First-principles data

aqueous reaction HOOCCOOH + Al(OH)2(NHAl(OH)2(H2O))(H2O) → Al(OH)2(OC(O)(C(O)(OH)))(H2O) + Al(OH)2(NH2)(H2O), un-ionized molecules at 1 M in pure water, without explicit solvation | r2SCAN-D4/SMD//B3LYP-D4 (remark: checked against only a few measurements) | reaction free energy at 25 °C: -55.8 kJ/mol
transformation of Si(OH)₃(OSc(OH)₂(H₂O)) into Si(OH)₄ and ScCl(OH)₂(H₂O) by reaction with HCl under aqueous conditions, un-ionized molecules at 1 M in pure water, without explicit solvation | PBE0-D3(BJ)/SMD//B3LYP-D4 (remark: checked against only a few measurements) | reaction free energy at 25 °C: -53.0 kJ/mol
aqueous-phase reaction of CH₃COOH with Si(OH)₂(CH₃)(OSiH₃) to form Si(OH)₂(CH₃)(OC(O)(CH₃)) and SiH₃(OH), un-ionized molecules at 1 M in pure water, without explicit solvation | PBE0-D3(BJ)/SMD//B3LYP-D4 (remark: checked against only a few measurements) | reaction free energy at 25 °C: 24.2 kJ/mol
transformation of SnF₃(OSi(OH)₃) into Si(OH)₄ and SnF₃(OH) by reaction with H₂O under aqueous conditions, un-ionized molecules at 1 M in pure water, without explicit solvation | DLPNO-CCSD(T)/CBS//B3LYP-D4 plus ωB97M-V/SMD solvation (remark: checked against only a few measurements) | reaction free energy at 25 °C: -11.9 kJ/mol
transformation of Si(OH)₃(Si(GeH₃)₃) into Si(OH)₄ and SiH(GeH₃)₃ by reaction with H₂O under aqueous conditions, un-ionized molecules at 1 M in pure water, without explicit solvation | r2SCAN-D4/SMD//B3LYP-D4 (remark: checked against only a few measurements) | reaction free energy at 25 °C: -110.2 kJ/mol
the aqueous reaction HF + Si(OH)(GeH3)3 → SiF(GeH3)3 + H2O, undissociated molecules at 1 mol/L in pure water, no explicit solvent | DLPNO-CCSD(T)/CBS//B3LYP-D4 plus ωB97M-V/SMD solvation (remark: checked against only a few measurements; the continuum hydrates HF too weakly) | reaction free energy at 25 °C: -30.8 kJ/mol
the aqueous reaction HOCl + H16OSi10 (SMILES O[SiH]1[SiH]2[SiH2][SiH]3[SiH2][SiH]([SiH2]2)[SiH2][SiH]1[SiH2]3) → HCl + H16O2Si10 (SMILES O[SiH]1O[SiH]2[SiH2][SiH]3[SiH2][SiH]([SiH2]2)[SiH2][SiH]1[SiH2]3), undissociated molecules at 1 mol/L in pure water, no explicit solvent | DLPNO-CCSD(T)/CBS//B3LYP-D4 plus ωB97M-V/SMD solvation (remark: checked against only a few measurements) | reaction free energy at 25 °C: -413.6 kJ/mol
the aqueous reaction H2O + SiF3(OGa(OH)2(H2O)) → SiF3(OH) + Ga(OH)3(H2O), undissociated molecules at 1 mol/L in pure water, no explicit solvent | LC-ωPBE-D3(BJ)/SMD//B3LYP-D4 (remark: checked against only a few measurements) | reaction free energy at 25 °C: 22.9 kJ/mol
aqueous transformation of the reactants H₂O₂ and Sc(OH)₂(NHScF₂(H₂O))(H₂O) into the products ScF₂(OOH)(H₂O) and Sc(OH)₂(NH₂)(H₂O), un-ionized molecules at 1 M in pure water, without explicit solvation | DLPNO-CCSD(T)/CBS//B3LYP-D4 plus ωB97M-V/SMD solvation (remark: checked against only a few measurements) | reaction free energy at 25 °C: -64.5 kJ/mol
conversion of H₂O and Cd(OH)(TeH)(H₂O)₂ to Cd(OH)₂(H₂O)₂ and TeH₂ in an aqueous medium, un-ionized molecules at 1 M in pure water, without explicit solvation | DLPNO-CCSD(T)/CBS//B3LYP-D4 plus ωB97M-V/SMD solvation (remark: checked against only a few measurements) | reaction free energy at 25 °C: 100.5 kJ/mol
the aqueous reaction H2O2 + Al(OH)2(NHAlF2(H2O))(H2O) → AlF2(OOH)(H2O) + Al(OH)2(NH2)(H2O), undissociated molecules at 1 mol/L in pure water, no explicit solvent | r2SCAN-D4/SMD//B3LYP-D4 (remark: checked against only a few measurements) | reaction free energy at 25 °C: -10.2 kJ/mol
conversion of SiF₃(SiH₂F) and H₂O₂ to SiF₃(OSiH₂F) and H₂O in an aqueous medium, un-ionized molecules at 1 M in pure water, without explicit solvation | PBE0-D3(BJ)/SMD//B3LYP-D4 (remark: checked against only a few measurements) | reaction free energy at 25 °C: -551.9 kJ/mol
aqueous reaction C2H12O4Si4 (SMILES C[Si]1(C)O[SiH2]O[SiH2]O[SiH2]O1) + HF → SiF(CH3)2(OSiH2OSiH2OSiH2OH), un-ionized molecules at 1 M in pure water, without explicit solvation | LC-ωPBE-D3(BJ)/SMD//B3LYP-D4 (remark: checked against only a few measurements; the continuum hydrates HF too weakly) | reaction free energy at 25 °C: -4.1 kJ/mol
conversion of S(O)₂(OH)(OOH) and Ge(OH)(GeH₃)₃ to H₂SO₄ and Ge(OH)(GeH₃)₂(OGeH₃) in an aqueous medium, un-ionized molecules at 1 M in pure water, without explicit solvation | ωB97M-V/SMD//B3LYP-D4 (remark: checked against only a few measurements) | reaction free energy at 25 °C: -386.1 kJ/mol | electronic energy of reaction: -389.5 kJ/mol
aqueous-phase reaction of H₃PO₄ with Si(SiH₃)(OSiH₃)₃ to form Si(SiH₃)(OSiH₃)₂(OP(O)(OH)₂) and SiH₃(OH), un-ionized molecules at 1 M in pure water, without explicit solvation | DLPNO-CCSD(T)/CBS//B3LYP-D4 plus ωB97M-V/SMD solvation (remark: checked against only a few measurements) | reaction free energy at 25 °C: 14.7 kJ/mol
aqueous reaction H2O + H16Ge10 (SMILES [GeH2]1[GeH]2[GeH2][GeH]3[GeH2][GeH]1[GeH2][GeH]([GeH2]2)[GeH2]3) → H18Ge10O (SMILES [OH][GeH2][GeH]1[GeH2][GeH]2[GeH2][GeH2][GeH2][GeH]([GeH2]1)[GeH2]2), un-ionized molecules at 1 M in pure water, without explicit solvation | PBE0-D3(BJ)/SMD//B3LYP-D4 (remark: checked against only a few measurements) | reaction free energy at 25 °C: 59.1 kJ/mol
conversion of H₂O and Ti(OH)₃(OSiF₃) to SiF₃(OH) and Ti(OH)₄ in an aqueous medium, un-ionized molecules at 1 M in pure water, without explicit solvation | PBE0-D3(BJ)/SMD//B3LYP-D4 (remark: checked against only a few measurements) | reaction free energy at 25 °C: 17.5 kJ/mol
conversion of H₂O and HfF₃(NH₂) to NH₃ and HfF₃(OH) in an aqueous medium, un-ionized molecules at 1 M in pure water, without explicit solvation | PBE0-D3(BJ)/SMD//B3LYP-D4 (remark: checked against only a few measurements) | reaction free energy at 25 °C: -69.2 kJ/mol
the aqueous reaction S(O)2(OH)(OOH) + SiH4 → H2SO4 + SiH3(OH), undissociated molecules at 1 mol/L in pure water, no explicit solvent | ωB97M-V/C-PCM//B3LYP-D4 (remark: checked against only a few measurements) | reaction free energy at 25 °C: -431.3 kJ/mol
aqueous transformation of the reactants HCl and Ga(OH)₂(NHGaF(OH)(H₂O))(H₂O) into the products Ga(OH)₂(NH₂)(H₂O) and GaFCl(OH)(H₂O), un-ionized molecules at 1 M in pure water, without explicit solvation | LC-ωPBE-D3(BJ)/SMD//B3LYP-D4 (remark: checked against only a few measurements) | reaction free energy at 25 °C: -60.7 kJ/mol